Computed values

Calculations on cesium sodium tantalum selenide (CsNa2TaSe4) (space group I-42m) with mTASK yield a hole mass (harmonic mean over directions) of 1.884 m_e.
Calculations on a neutral Ga-on-In antisite defect (GaIn) (site 3 of 3) in indium gallium antimonide (In3Ga5Sb8) (space group Pmm2) (32-atom supercell, referenced to the pure elements) with AM05 (remark: doubtful: it includes the strain energy of another functional's geometry) yield a formation energy of -0.17 eV.
With HSE06, we obtain for a neutral Zr-on-Mg antisite defect (ZrMg) in magnesium zirconium nitride (MgZr3N) (space group Cmcm) (simulation box of 30 atoms) a density of states within about 0.4 eV of the Fermi level of 0.466 states/eV per atom.
Calculations on the Hf-Co-Zn compound Hf3Co2Zn3 (space group P31m) with HSE12s yield a density of states within about 0.4 eV of the Fermi level of 0.485 states/eV per atom.